Computed values

PdCuSn2 (No. 58)
functional: RPBE
near-Fermi-level density of states (DOS, window half-width ≈ 0.2 eV): 0.385 states/eV per atom

MgNbC2 (No. 123)
functional: DFT (PBEsol)
near-Fermi-level density of states (DOS, window half-width ≈ 0.2 eV): 0.478 states/eV per atom
Fermi-surface average of v_F: 4.679 10⁵ m/s

fcc Ir (Fm-3m)
functional: r2SCAN meta-GGA
near-Fermi-level density of states (DOS, window half-width ≈ 0.2 eV): 0.878 states/eV per atom
Fermi-surface average of v_F: 8.172 10⁵ m/s
G_Hill: 239.9 GPa
Young's modulus E in the Hill approximation: 594.1 GPa
elastic stiffness coefficient c11: 635.8 GPa
elastic stiffness coefficient c12: 250.0 GPa
experiment: shear modulus = 220.41 GPa (298 K, average of experimental values), Young's modulus = 527 GPa (dynamic), C11 = 580 GPa (fcc, 298 K), C12 = 242 GPa (fcc, 298 K)

Ag2Li3F5 (No. 139)
functional: DFT (PBEsol)
remark: doubtful
near-Fermi-level density of states (DOS, window half-width ≈ 0.2 eV): 0.223 states/eV per atom